PBEsol+D3(BJ) predicts that a neutral vacant phosphorus site (next to 1 Ga and 3 In) in In2GaAlP4 (space group Pc) (relative to the pure elements, supercell of 32 atoms) (remark: doubtful: it includes the strain energy of another functional's geometry) has a defect formation energy of 2.1 eV.
DFT-LDA predicts that a neutral vacant tellurium site (5-fold site) in Sc2Te3 (space group P-1) (Te-rich environment, 30 atoms per supercell) (remark: doubtful: it includes the strain energy of another functional's geometry) has a defect formation energy of 3.7 eV.
PET-MAD-S 1.6 (machine-learned potential) gives a neutral Zn-on-Mg antisite in MgTiZn6 (space group P4/mmm) (32-atom cell, from the pure elements) a defect formation energy of 0.3 eV.
PET-OMat-S (machine-learned potential) predicts that a neutral vacant tin site in Pb3SnSSe3 (space group Amm2) (relative to the pure elements, supercell of 32 atoms) has a defect formation energy of 1.2 eV.
DFT (PBEsol) gives a neutral nickel-on-gallium antisite defect in La2Ni3Ga2 (space group P2_1/m) (relative to the pure elements, supercell of 28 atoms) a defect formation energy of 0.9 eV.
DFT (PBEsol) gives neutral hydrogen in an interstitial position in ZrV4Ru5 (space group P4/mmm) (relative to the pure elements, supercell of 40 atoms) a defect formation energy of -0.5 eV.
r2SCAN meta-GGA predicts that a neutral magnesium-on-zinc antisite defect (site 3 of 4) in MgCdZn4S6 (space group P3m1) (relative to the pure elements, supercell of 36 atoms) has a defect formation energy of -1.3 eV.
r2SCAN meta-GGA gives a neutral N vacancy in rock-salt ZrN (space group Fm-3m) (32-atom cell, N-rich) a defect formation energy of 3.6 eV.
optB88-vdW gives a neutral vacant gallium site (8-fold site) in Ca2Pt4AgGa3 (space group P-4m2) (relative to the pure elements, supercell of 30 atoms) (remark: doubtful: it includes the strain energy of another functional's geometry) a defect formation energy of 1.5 eV.
r²SCAN+D3(BJ) predicts that a neutral vacant tellurium site (site 1 of 2) in a sheet of CuAlTe2 (relative to the pure elements, supercell of 36 atoms) has a defect formation energy of 1.6 eV.
DFT (PBEsol) gives a neutral Zn vacancy (site 2 of 2) in MnNiZn6 (space group P4/mmm) (32-atom cell, from the pure elements) a defect formation energy of 1.2 eV.
r2SCAN meta-GGA predicts that a neutral vacant oxygen site in BaPdSbO6 (space group P312) (relative to the pure elements, supercell of 27 atoms) has a defect formation energy of 0.5 eV.
r2SCAN meta-GGA predicts that neutral xenon in an interstitial position in RaMnTeO6 (space group P312) (relative to the pure elements, supercell of 27 atoms) has a defect formation energy of 4.7 eV.
WC gives a neutral vacant barium site (next to 10 Ba and 2 La) in Ba8La (space group I4/mmm) (La-rich environment, 27 atoms per supercell) (remark: doubtful: it includes the strain energy of another functional's geometry) a defect formation energy of 2.1 eV.
r2SCAN meta-GGA gives a neutral V-on-Ru antisite (site 1 of 2) in VWRu6 (space group P-6m2) (24-atom cell, from the pure elements) a defect formation energy of -0.4 eV.
DFT-LDA gives a neutral vacant selenium site (site 1 of 3) in ordered GaSe0.75S0.25 (space group P-6m2) (relative to the pure elements, supercell of 48 atoms) (remark: doubtful: it includes the strain energy of another functional's geometry) a defect formation energy of 2.9 eV.
optB88-vdW predicts that a neutral Se vacancy (site 2 of 4) in Pt5SSe4Te5 (space group P3m1) (45-atom cell, from the pure elements) (remark: doubtful: it includes the strain energy of another functional's geometry) has a defect formation energy of 1.3 eV.
MACE-MPA-0 (machine-learned potential) predicts that a neutral vacant germanium site (next to 2 Ge and 2 Si) in ordered Ge0.4Si0.6 (space group I-4m2) (Si-rich environment, 50 atoms per supercell) has a defect formation energy of 2.1 eV.
OFR2 gives a neutral Se interstitial in Pd5Se8 (space group I-4m2) (26-atom cell, Pd-rich) (remark: doubtful: it includes the strain energy of another functional's geometry) a defect formation energy of 0.8 eV.
r2SCAN meta-GGA gives a neutral vacant cadmium site in MgCdZnS3 (space group Cm) (relative to the pure elements, supercell of 36 atoms) a defect formation energy of 4.7 eV.
HSE06+D3(BJ) predicts that a neutral sulfur-on-tellurium antisite defect (site 2 of 3) in ordered SnS1.25Te0.75 (space group Pm) (relative to the pure elements, supercell of 24 atoms) (remark: doubtful: it includes the strain energy of another functional's geometry) has a defect formation energy of -0.7 eV.
r2SCAN meta-GGA predicts that a neutral vacant indium site in ScZnIn2 (space group Cmcm) (relative to the pure elements, supercell of 32 atoms) has a defect formation energy of 1.2 eV.
r2SCAN meta-GGA gives a neutral vacant sulfur site (site 8 of 8) in ordered Mg0.25Zn0.75S (space group P3m1) (relative to the pure elements, supercell of 48 atoms) (remark: doubtful: it includes the strain energy of another functional's geometry) a defect formation energy of 4.0 eV.
r2SCAN meta-GGA predicts that a neutral Pt vacancy (site 2 of 3) in La2Pt4AlGe3 (space group P-4m2) (30-atom cell, from the pure elements) (remark: doubtful: the cell may not be fully relaxed) has a defect formation energy of 1.4 eV.